Relaxed structures from a DFT study of an O vacancy near the interface of SiO2 on the polar faces of GaN

They can include metastable forms and reference structures, such as a clean host or a free molecule. Learned potentials proposed many of the starting structures, and made any amorphous part.

A reaction's end (Ga79H7N75O72Si33, net moment 1 μB), relaxed in r2SCAN:
266
Lattice="11.4786 0 0 -0.4415 11.4701 0 0.483 -0.349 25.1699" pbc="T T T"
N 2.282 8.849 0.387
N 8.49 7.262 0.52
N 4.591 11.119 0.589
N 9.379 4.223 0.693
N 6.249 4.933 0.716
N 3.196 5.724 0.69
N 0.105 6.517 0.713
N 5.415 8.017 0.677
N 10.711 9.61 0.839
N 7.728 10.393 0.837
N 1.893 0.488 0.862
N 10.316 1.225 0.911
N 7.199 1.956 0.877
N 0.995 3.487 0.886
N 4.121 2.735 0.996
Ga 1.879 7.067 1.225
Ga 4.07 9.347 1.177
Ga 8.017 5.482 1.257
Ga 4.969 6.225 1.342
Ga 10.266 7.782 1.282
Ga 7.194 8.583 1.323
Ga 1.034 10.111 1.324
Ga 6.754 0.14 1.37
Ga 3.731 0.893 1.364
Ga 8.976 2.47 1.432
Ga 11.117 4.776 1.36
Ga 0.559 1.721 1.53
Ga 5.894 3.23 1.496
Ga 2.758 3.993 1.471
Ga 9.454 10.927 1.501
N 8.056 5.523 3.248
N 1.898 7.06 3.227
N 4.086 9.331 3.196
N 6.749 0.144 3.333
N 3.681 0.904 3.339
N 11.143 4.747 3.322
N 4.976 6.27 3.293
N 10.253 7.801 3.26
N 7.19 8.562 3.279
N 1.024 10.088 3.281
N 0.581 1.692 3.442
N 8.95 2.462 3.385
N 5.873 3.217 3.419
N 2.763 3.99 3.392
N 9.416 10.87 3.422
Ga 3.212 5.79 3.945
Ga 0.124 6.543 3.903
Ga 8.504 7.285 3.938
Ga 5.409 8.064 3.903
Ga 2.35 8.825 3.919
Ga 1.916 0.392 3.974
Ga 10.281 1.192 4.034
Ga 7.187 1.923 4.001
Ga 4.093 2.695 4
Ga 0.991 3.494 4.008
Ga 9.37 4.266 3.961
Ga 6.311 5.021 3.97
Ga 10.742 9.565 3.954
Ga 7.632 10.338 3.97
Ga 4.545 11.087 3.952
N 1.896 0.391 5.926
N 7.173 1.927 5.94
N 0.994 3.474 5.937
N 9.369 4.258 5.914
N 6.303 5.015 5.921
N 3.228 5.774 5.893
N 0.128 6.534 5.878
N 8.504 7.289 5.902
N 5.424 8.059 5.883
N 2.35 8.836 5.886
N 10.748 9.571 5.905
N 7.634 10.336 5.926
N 4.547 11.097 5.919
N 10.283 1.176 5.978
N 4.081 2.703 5.952
Ga 8.936 2.465 6.54
Ga 11.145 4.744 6.534
Ga 1.906 7.048 6.505
Ga 10.27 7.801 6.536
Ga 9.412 10.83 6.55
Ga 6.754 0.14 6.567
Ga 3.655 0.901 6.554
Ga 0.594 1.682 6.57
Ga 5.86 3.229 6.554
Ga 2.752 4.004 6.554
Ga 8.051 5.521 6.591
Ga 4.983 6.283 6.567
Ga 7.184 8.558 6.566
Ga 4.113 9.317 6.566
Ga 1.018 10.088 6.576
N 1.929 7.047 8.433
N 6.765 0.141 8.525
N 3.645 0.903 8.508
N 0.607 1.67 8.528
N 8.921 2.456 8.469
N 5.846 3.231 8.503
N 2.721 4.013 8.497
N 11.14 4.719 8.478
N 4.99 6.275 8.533
N 10.263 7.8 8.492
N 7.197 8.559 8.535
N 4.128 9.316 8.543
N 9.434 10.814 8.5
N 8.033 5.511 8.557
N 1.018 10.093 8.554
Ga 10.268 1.176 9.02
Ga 0.16 6.524 9.004
Ga 7.164 1.949 9.135
Ga 4.052 2.73 9.065
Ga 9.372 4.222 9.134
Ga 2.337 8.796 9.142
Ga 4.546 11.131 9.126
Ga 1.91 0.397 9.227
Ga 0.978 3.464 9.185
Ga 6.264 4.987 9.24
Ga 3.216 5.775 9.178
Ga 8.511 7.286 9.199
Ga 5.46 8.028 9.207
Ga 10.748 9.545 9.208
Ga 7.673 10.342 9.171
N 10.234 1.183 10.899
N 0.225 6.521 10.871
N 3.988 2.758 10.951
N 7.126 1.952 11.085
N 9.357 4.202 11.074
N 3.228 5.765 11.101
N 2.375 8.796 11.09
N 7.739 10.365 11.121
N 4.535 11.148 11.108
N 0.903 3.431 11.21
N 8.51 7.268 11.179
N 5.485 8.048 11.231
N 10.792 9.485 11.248
N 1.93 0.404 11.29
N 6.216 4.953 11.254
Ga 4.128 9.339 11.484
Ga 11.106 4.841 11.608
Ga 6.798 0.156 11.709
Ga 3.75 1.045 11.743
Ga 0.438 1.575 11.698
Ga 8.921 2.412 11.673
Ga 5.721 3.116 11.726
Ga 10.349 7.595 11.671
Ga 9.537 10.903 11.684
Ga 2.721 4 11.793
Ga 8.017 5.447 11.771
Ga 1.896 6.998 11.788
Ga 7.27 8.615 11.891
Ga 1.096 10.03 11.915
Ga 4.915 6.263 11.963
O 10.632 6.032 13.065
O 10.944 0.302 13.195
O 4.888 2.018 13.205
H 2.737 3.941 13.318
H 1.687 6.926 13.297
O 6.63 -0.181 13.448
O 8.925 1.972 13.435
O 8.177 5.301 13.562
O 7.4 8.926 13.688
O 1.484 9.747 13.656
O 4.808 6.352 13.792
Si 9.601 5.566 14.247
Si 9.811 0.909 14.259
Si 7.06 10.342 14.411
Si 4.959 2.393 14.811
O 8.479 11.111 14.765
O 6.059 3.605 14.879
O 3.182 8.061 14.92
Si 2.385 9.469 14.946
O 10.125 4.229 14.966
O 3.53 10.63 14.992
Si 3.942 6.648 15.126
O 3.501 2.882 15.307
O 2.821 5.465 15.323
O 9.623 6.808 15.288
O 10.577 1.661 15.469
O 0.973 3.491 15.671
O 6.088 10.216 15.719
O 5.421 1.176 15.762
Si 10.887 3.187 15.933
Si 2.492 3.995 15.913
O 7.375 5.801 16.043
Si 4.728 11.056 16.004
Si 6.781 4.274 16.171
O 1.504 9.52 16.288
Si 8.514 6.915 16.447
O 4.794 6.746 16.547
O 7.906 3.251 16.709
O 8.161 8.49 16.654
O 10.468 9.855 16.85
O 5.629 4.401 17.312
O 10.352 3.327 17.476
O 2.645 4.053 17.498
Si 0.463 9.553 17.491
Si 8.989 9.624 17.482
O 4.233 10.765 17.52
O 8.075 10.945 17.685
Si 5.272 5.892 17.866
O 9.112 6.451 17.879
Si 8.823 3.169 18.053
O 0.474 8.123 18.275
O 0.905 10.744 18.518
O 6.6 6.39 18.708
O 8.575 1.787 18.837
Si 2.734 4.821 18.896
O 4.056 5.766 18.919
Si 7.994 0.29 19.003
O 9.341 9.158 19.001
Si 4.867 -0.215 19.054
O 8.361 4.331 19.095
O 1.436 5.756 19.14
Si 8.141 5.941 19.076
O 6.404 0.259 19.172
O 3.971 1.118 19.301
Si 0.981 7.253 19.547
O 2.848 3.615 19.947
Si 1.177 -0.2 20.049
O 4.025 10.018 20.061
O 2.281 7.994 20.154
O 1.615 1.34 20.281
Si 3.081 2.06 20.282
Si 9.413 10.068 20.348
O 8.128 11.04 20.345
O 8.623 6.577 20.477
O 10.672 11.069 20.453
O 11.256 7.096 20.643
Si 2.842 9.295 20.93
O 1.646 10.379 21.04
Si 9.799 7.338 21.297
O 9.495 8.92 21.463
O 3.873 2.183 21.681
O 5.429 0.152 22.367
O 3.154 8.771 22.459
Si 4.816 1.559 22.816
O 9.733 6.771 22.843
O 5.069 5.182 23.431
O 2.426 5.795 23.424
O 5.665 8.895 23.375
O 5.875 2.563 23.521
O 9.825 2.269 23.599
O 8.417 4.445 23.595
O 11.158 4.597 23.572
O 0.821 7.888 23.592
O 7.085 6.601 23.655
O 7.762 -0.241 23.799
O 1.159 1.265 23.757
Si 2.171 8.735 23.771
O 8.36 8.696 23.802
O 1.706 10.288 23.825
Ga 5.587 10.653 23.76
O 9.918 10.717 23.806
Ga 6.614 4.258 23.909
Ga 0.676 6.076 23.902
O 3.745 1.057 23.986
Si 9.833 3.806 24.035
Si 8.603 7.126 23.953
Si 5.707 7.46 24.049
Ga 10.892 0.939 24.11
H 3.277 3.544 24.074
Si 3.613 4.982 24.091
Si 8.462 10.221 24.239
Si 2.341 0.338 24.281
H 7.672 1.589 25.021
H 1.486 3.045 25.037
H 11.144 9.34 24.988
H 4.658 2.42 25.15

A reaction's end (Ga79H7N75O72Si33, net moment 1 μB), relaxed in r2SCAN:
266
Lattice="11.4786 0 0 -0.4415 11.4701 0 0.483 -0.349 25.1699" pbc="T T T"
N 2.311 8.931 0.368
N 8.512 7.308 0.512
N 9.448 4.277 0.649
N 3.323 5.917 0.631
N 5.468 8.18 0.563
N 6.309 4.985 0.672
N 0.173 6.567 0.7
N 1.976 0.558 0.823
N 7.253 2.018 0.822
N 1.092 3.586 0.804
N 10.754 9.669 0.824
N 7.779 10.509 0.779
N 4.611 11.217 0.798
N 10.409 1.294 0.863
N 4.164 2.817 0.877
Ga 8.076 5.518 1.243
Ga 1.926 7.151 1.245
Ga 4.093 9.396 1.211
Ga 2.856 4.15 1.342
Ga 11.182 4.831 1.344
Ga 5.092 6.342 1.32
Ga 10.315 7.833 1.256
Ga 7.242 8.682 1.282
Ga 1.072 10.191 1.326
Ga 6.835 0.233 1.401
Ga 3.736 1.032 1.441
Ga 9.045 2.527 1.388
Ga 0.65 1.819 1.48
Ga 5.936 3.296 1.467
Ga 9.52 11.008 1.482
N 8.12 5.588 3.223
N 1.95 7.145 3.216
N 10.306 7.873 3.231
N 7.245 8.649 3.234
N 4.135 9.406 3.193
N 6.81 0.223 3.331
N 9.007 2.532 3.335
N 2.838 4.093 3.292
N 11.203 4.817 3.293
N 5.059 6.367 3.26
N 1.077 10.171 3.27
N 3.727 1.006 3.36
N 0.646 1.782 3.388
N 5.929 3.29 3.379
N 9.472 10.95 3.392
Ga 3.281 5.88 3.916
Ga 0.174 6.616 3.895
Ga 8.557 7.357 3.918
Ga 5.475 8.151 3.909
Ga 2.397 8.904 3.93
Ga 10.789 9.638 3.949
Ga 1.955 0.479 3.977
Ga 10.346 1.278 4.008
Ga 7.252 2.009 3.999
Ga 4.148 2.806 3.99
Ga 1.073 3.581 3.971
Ga 9.432 4.328 3.951
Ga 6.376 5.095 3.955
Ga 7.695 10.415 3.971
Ga 4.599 11.172 3.958
N 1.946 0.474 5.904
N 10.343 1.259 5.939
N 7.239 2.008 5.926
N 4.147 2.792 5.923
N 1.06 3.557 5.898
N 9.425 4.323 5.896
N 6.362 5.09 5.898
N 3.286 5.866 5.858
N 0.179 6.614 5.854
N 8.556 7.362 5.88
N 5.484 8.14 5.869
N 2.402 8.909 5.877
N 10.794 9.649 5.894
N 7.691 10.412 5.911
N 4.6 11.174 5.904
Ga 3.706 0.989 6.542
Ga 2.818 4.091 6.531
Ga 11.202 4.825 6.524
Ga 1.95 7.121 6.513
Ga 10.323 7.873 6.538
Ga 6.811 0.221 6.565
Ga 0.644 1.765 6.568
Ga 9.004 2.531 6.562
Ga 5.926 3.306 6.56
Ga 8.111 5.588 6.59
Ga 5.043 6.359 6.561
Ga 7.242 8.634 6.567
Ga 4.165 9.393 6.567
Ga 1.075 10.172 6.565
Ga 9.465 10.928 6.552
N 2.803 4.097 8.447
N 1.955 7.116 8.445
N 6.816 0.217 8.507
N 3.697 0.988 8.476
N 0.662 1.75 8.504
N 8.994 2.511 8.486
N 5.923 3.303 8.501
N 11.189 4.807 8.455
N 5.05 6.348 8.518
N 10.311 7.875 8.495
N 7.241 8.632 8.526
N 4.175 9.383 8.527
N 1.083 10.178 8.516
N 9.472 10.921 8.489
N 8.091 5.573 8.554
Ga 4.116 2.808 9.049
Ga 10.356 1.259 9.119
Ga 1.054 3.553 9.143
Ga 0.195 6.584 9.063
Ga 2.381 8.874 9.147
Ga 10.802 9.664 9.142
Ga 4.592 11.211 9.107
Ga 1.961 0.483 9.24
Ga 7.233 2.012 9.163
Ga 9.439 4.277 9.157
Ga 3.272 5.85 9.167
Ga 8.544 7.352 9.184
Ga 5.502 8.099 9.217
Ga 7.715 10.42 9.178
Ga 6.32 5.059 9.256
N 4.063 2.831 10.925
N 10.367 1.251 11.011
N 0.193 6.597 10.975
N 7.189 1.998 11.116
N 1.027 3.577 11.064
N 9.42 4.229 11.081
N 3.276 5.86 11.074
N 2.415 8.862 11.093
N 10.843 9.628 11.117
N 7.755 10.417 11.113
N 4.58 11.222 11.054
N 8.543 7.336 11.19
N 5.512 8.106 11.239
N 1.996 0.463 11.261
N 6.276 5.03 11.278
Ga 10.357 7.832 11.464
Ga 4.173 9.427 11.481
Ga 6.821 0.201 11.741
Ga 3.787 1.109 11.718
Ga 5.778 3.171 11.716
Ga 2.78 4.086 11.749
Ga 11.185 4.833 11.678
Ga 9.545 10.961 11.71
Ga 9.006 2.43 11.758
Ga 8.107 5.483 11.788
Ga 1.931 7.066 11.813
Ga 0.598 1.796 11.872
Ga 7.284 8.683 11.91
Ga 1.12 10.115 11.888
Ga 4.934 6.324 11.988
O 4.864 1.982 13.179
H 2.84 4.03 13.27
H 1.783 6.89 13.312
O 11.013 5.391 13.399
O 5.997 11.108 13.403
O 10.08 11.202 13.433
O 8.838 1.801 13.467
O 8.338 5.22 13.546
O 1.31 9.548 13.607
O 7.364 8.893 13.724
O 4.693 6.348 13.824
Si 9.731 5.283 14.35
Si 9.601 0.684 14.368
Si 6.853 10.247 14.467
Si 4.852 2.297 14.793
O 6.003 3.455 14.933
Si 2.188 9.347 14.928
O 3.294 10.548 14.933
O 3.019 7.962 15.075
O 8.075 11.146 15.07
Si 3.815 6.549 15.171
O 3.379 2.787 15.254
O 9.838 3.99 15.31
O 9.666 6.594 15.343
O 2.706 5.346 15.366
O 10.494 1.424 15.515
O 5.254 1.041 15.727
O 5.794 10.017 15.701
O 0.829 3.35 15.803
Si 2.366 3.861 15.929
Si 4.485 10.937 15.959
Si 10.762 2.921 16.07
O 7.363 5.562 16.079
Si 6.726 4.062 16.25
O 1.287 9.479 16.259
Si 8.506 6.682 16.45
O 4.7 6.585 16.588
O 8.067 8.251 16.655
O 7.754 2.972 16.864
O 10.274 9.751 16.914
O 5.55 4.234 17.36
O 2.621 3.876 17.514
Si 8.804 9.423 17.496
Si 0.297 9.494 17.493
O 3.945 10.693 17.477
O 10.243 2.935 17.646
O 7.853 10.709 17.797
Si 5.182 5.722 17.896
O 9.052 6.252 17.924
Si 8.7 2.904 18.183
O 0.377 8.084 18.318
O 0.711 10.711 18.513
O 6.522 6.208 18.743
Si 2.629 4.673 18.895
O 8.385 1.541 19.031
O 1.338 5.649 19.037
O 3.974 5.586 18.971
O 9.132 8.959 19.031
Si 4.146 11.176 19
O 6.157 0.062 19.145
Si 7.737 0.072 19.062
Si 8.06 5.744 19.103
O 8.281 4.132 19.176
O 3.766 1.069 19.286
Si 0.881 7.12 19.518
O 2.612 3.498 20.001
O 3.729 9.966 20.033
Si 0.489 11.156 20.058
O 2.183 7.796 20.21
Si 9.221 9.881 20.349
O 1.476 1.165 20.431
Si 2.915 1.958 20.353
O 10.368 11.017 20.363
O 8.53 6.411 20.507
O 7.755 10.691 20.488
O 11.163 6.929 20.616
Si 2.606 9.179 20.916
O 1.282 10.113 21.012
Si 9.723 7.175 21.289
O 9.426 8.771 21.471
O 3.801 2.076 21.708
O 5.585 0.204 21.838
Ga 6.308 10.434 22.3
O 3.074 8.81 22.45
Si 4.933 1.425 22.666
O 9.688 6.695 22.855
O 5.733 8.857 22.992
O 6.034 2.337 23.424
O 4.994 4.692 23.388
O 2.551 5.774 23.413
O 11.224 4.628 23.529
O 9.952 2.286 23.558
O 8.443 4.381 23.561
O 7.068 6.608 23.632
O 0.824 7.866 23.595
O 7.378 11.135 23.557
O 1.33 1.333 23.725
O 3.979 0.722 23.849
O 8.395 8.708 23.813
Si 2.123 8.779 23.783
O 1.586 10.305 23.835
O 9.992 10.763 23.772
Ga 6.65 4.107 23.868
Ga 0.801 6.052 23.904
Si 5.72 7.547 23.936
Si 9.901 3.826 23.995
Si 4.031 5.806 24.004
Si 8.591 7.121 23.958
Ga 11.043 0.976 24.073
Si 2.459 0.328 24.236
Si 8.542 10.248 24.203
H 7.692 1.642 24.967
H 4.748 2.432 25.031
H 1.542 3.145 24.954
H 11.194 9.409 24.975
H 5.087 10.984 24.955

A reaction's end (Ga79H7N75O72Si33, net moment 1 μB), relaxed in r2SCAN:
266
Lattice="11.4786 0 0 -0.4415 11.4701 0 0.483 -0.349 25.1699" pbc="T T T"
N 2.341 8.86 0.4
N 8.517 7.115 0.473
N 5.564 8.068 0.639
N 4.595 11.145 0.596
N 9.438 4.169 0.737
N 6.296 4.893 0.714
N 3.285 5.803 0.667
N 0.171 6.479 0.723
N 1.904 0.485 0.814
N 1.057 3.49 0.831
N 10.74 9.566 0.799
N 10.335 1.187 0.867
N 7.229 1.936 0.888
N 4.146 2.743 0.946
N 7.76 10.366 0.853
Ga 4.125 9.351 1.168
Ga 5.062 6.266 1.318
Ga 1.923 7.097 1.276
Ga 10.31 7.73 1.252
Ga 1.067 10.105 1.305
Ga 6.771 0.125 1.397
Ga 3.723 0.906 1.367
Ga 2.814 4.042 1.408
Ga 11.189 4.751 1.406
Ga 8.067 5.404 1.366
Ga 7.331 8.537 1.374
Ga 0.587 1.724 1.484
Ga 9.01 2.41 1.468
Ga 5.91 3.193 1.521
Ga 9.497 10.895 1.495
N 1.944 7.067 3.235
N 10.294 7.785 3.231
N 4.146 9.324 3.175
N 6.795 0.133 3.34
N 3.714 0.907 3.321
N 2.816 4.006 3.337
N 11.19 4.737 3.335
N 8.105 5.494 3.291
N 5.046 6.282 3.261
N 7.265 8.542 3.293
N 1.064 10.086 3.256
N 0.619 1.698 3.395
N 8.996 2.442 3.393
N 5.916 3.209 3.421
N 9.467 10.861 3.405
Ga 3.272 5.798 3.935
Ga 0.17 6.541 3.919
Ga 5.467 8.068 3.919
Ga 2.401 8.838 3.923
Ga 1.945 0.394 3.968
Ga 10.338 1.179 4.047
Ga 7.233 1.914 4.03
Ga 4.127 2.7 3.998
Ga 1.055 3.487 4.003
Ga 9.427 4.234 4.005
Ga 6.346 5.013 3.999
Ga 8.569 7.267 3.977
Ga 10.789 9.554 3.957
Ga 7.69 10.336 3.992
Ga 4.583 11.088 3.957
N 1.937 0.399 5.904
N 4.134 2.71 5.93
N 1.051 3.478 5.92
N 9.418 4.246 5.933
N 6.353 5.018 5.928
N 3.286 5.79 5.869
N 0.177 6.541 5.869
N 8.558 7.282 5.915
N 5.481 8.068 5.877
N 2.401 8.848 5.871
N 10.793 9.574 5.897
N 7.691 10.339 5.93
N 4.594 11.104 5.906
N 10.338 1.177 5.972
N 7.232 1.931 5.952
Ga 2.811 4.017 6.546
Ga 11.199 4.75 6.545
Ga 1.958 7.059 6.507
Ga 6.803 0.142 6.582
Ga 3.695 0.909 6.554
Ga 0.643 1.688 6.594
Ga 8.999 2.451 6.591
Ga 5.911 3.228 6.574
Ga 8.105 5.514 6.626
Ga 5.037 6.294 6.581
Ga 10.324 7.807 6.558
Ga 7.24 8.562 6.588
Ga 4.162 9.325 6.574
Ga 1.066 10.099 6.585
Ga 9.469 10.842 6.586
N 1.976 7.066 8.426
N 6.817 0.151 8.52
N 3.69 0.921 8.486
N 0.663 1.694 8.528
N 8.995 2.447 8.511
N 5.911 3.239 8.508
N 2.794 4.038 8.463
N 11.184 4.743 8.468
N 5.051 6.294 8.529
N 10.309 7.813 8.492
N 7.25 8.569 8.539
N 4.18 9.328 8.531
N 1.068 10.109 8.541
N 9.488 10.841 8.522
N 8.088 5.512 8.579
Ga 0.207 6.541 9.023
Ga 10.359 1.186 9.138
Ga 4.105 2.743 9.059
Ga 4.591 11.152 9.121
Ga 7.226 1.951 9.167
Ga 1.047 3.5 9.172
Ga 9.434 4.22 9.175
Ga 3.272 5.796 9.171
Ga 8.564 7.297 9.221
Ga 5.511 8.047 9.226
Ga 2.387 8.818 9.153
Ga 10.797 9.56 9.223
Ga 7.723 10.357 9.196
Ga 1.955 0.419 9.259
Ga 6.311 4.998 9.263
N 4.047 2.779 10.934
N 0.262 6.559 10.887
N 10.37 1.189 11.024
N 7.186 1.958 11.108
N 1.007 3.549 11.114
N 9.415 4.196 11.114
N 3.293 5.813 11.079
N 2.431 8.824 11.096
N 7.77 10.373 11.125
N 4.583 11.181 11.071
N 8.554 7.279 11.193
N 5.53 8.072 11.239
N 10.832 9.495 11.209
N 1.987 0.419 11.27
N 6.256 4.973 11.271
Ga 4.185 9.383 11.496
Ga 11.173 4.866 11.624
Ga 6.836 0.161 11.735
Ga 3.782 1.061 11.73
Ga 9.006 2.383 11.744
Ga 5.77 3.121 11.726
Ga 10.394 7.63 11.685
Ga 9.566 10.888 11.747
Ga 2.784 4.046 11.761
Ga 8.067 5.452 11.78
Ga 1.949 7.026 11.785
Ga 0.585 1.743 11.904
Ga 7.312 8.634 11.915
Ga 1.115 10.063 11.892
Ga 4.948 6.298 11.982
O 10.66 6.031 13.098
O 4.894 2.006 13.19
H 2.852 4.004 13.284
H 1.754 6.891 13.289
O 6.033 11.097 13.403
O 10.131 11.278 13.443
O 8.801 1.816 13.459
O 8.182 5.318 13.575
O 1.364 9.63 13.629
O 7.429 8.893 13.726
O 4.724 6.441 13.808
Si 9.613 5.544 14.26
Si 9.613 0.741 14.361
Si 6.908 10.249 14.463
Si 4.916 2.364 14.796
O 5.999 3.592 14.888
O 10.092 4.171 14.947
Si 2.238 9.454 14.948
O 3.359 10.643 14.955
Si 3.842 6.646 15.149
O 3.032 8.046 15.059
O 8.125 11.165 15.055
O 3.459 2.84 15.312
O 2.76 5.417 15.311
O 9.606 6.752 15.347
O 10.469 1.574 15.476
O 5.38 1.115 15.708
O 0.919 3.398 15.679
O 5.846 10.038 15.689
Si 10.822 3.095 15.905
Si 2.426 3.943 15.899
Si 4.582 11.014 15.954
O 7.307 5.782 16.064
Si 6.711 4.257 16.184
O 1.339 9.618 16.274
Si 8.457 6.884 16.46
O 4.705 6.707 16.572
O 7.834 3.233 16.718
O 8.073 8.453 16.667
O 10.305 9.927 16.878
O 5.559 4.367 17.33
O 10.288 3.271 17.459
O 2.567 4.038 17.492
Si 0.311 9.622 17.481
Si 8.837 9.625 17.497
O 4.095 10.799 17.486
O 7.847 10.881 17.738
Si 5.181 5.852 17.884
O 9.029 6.445 17.916
Si 8.766 3.137 18.045
O 0.349 8.171 18.234
O 0.742 10.79 18.547
O 6.508 6.338 18.746
O 8.495 1.757 18.837
Si 2.609 4.825 18.878
O 3.96 5.729 18.94
Si 4.717 -0.148 18.998
Si 7.835 0.296 19.022
O 9.223 9.176 19.026
O 8.315 4.298 19.106
O 1.319 5.79 19.088
Si 8.055 5.902 19.09
O 6.244 0.34 19.194
O 3.799 1.175 19.221
Si 0.866 7.292 19.487
O 2.646 3.636 19.961
O 3.872 10.093 20.008
Si 1.035 -0.191 20.089
O 2.185 8.008 20.092
Si 2.965 2.092 20.27
O 1.524 1.327 20.383
Si 9.263 10.089 20.368
O 7.969 11.051 20.375
O 8.527 6.538 20.51
O 10.527 11.086 20.515
O 11.145 7.179 20.602
Si 2.729 9.317 20.864
O 1.487 10.337 21.051
Si 9.69 7.373 21.272
O 9.303 8.932 21.494
O 3.904 2.229 21.59
O 5.315 0.111 22.349
O 3.146 8.796 22.357
Si 4.775 1.564 22.75
O 9.704 6.821 22.83
O 4.972 4.839 23.365
O 5.969 2.423 23.479
O 11.106 4.605 23.547
O 5.376 8.893 23.468
O 9.732 2.257 23.631
O 2.32 4.985 23.565
O 7.013 6.494 23.581
O 1.063 7.683 23.55
O 1.063 1.145 23.691
O 8.514 4.646 23.741
Si 2.286 8.698 23.742
O 7.683 -0.249 23.83
H 3.851 6.995 23.784
O 1.746 10.233 23.824
O 9.808 10.608 23.765
Ga 5.488 10.706 23.781
O 3.65 1.16 23.913
Ga 0.806 5.919 23.944
Si 8.629 6.368 23.921
O 7.93 8.641 23.881
Ga 6.497 4.135 23.985
Si 3.73 5.544 24.042
Ga 10.804 0.849 24.075
Si 9.908 3.756 24.13
Si 6.444 7.941 24.104
Si 2.311 0.315 24.231
Si 8.354 10.173 24.256
H 7.695 1.552 25.033
H 1.542 3.119 24.977
H 11.163 9.31 24.951
H 4.694 2.385 25.102
